DFT results

Formula, Symmetry, Theory, Calculated energy band gap [eV]
HgInN3O6, "R3, No. 146", LDA, 1.3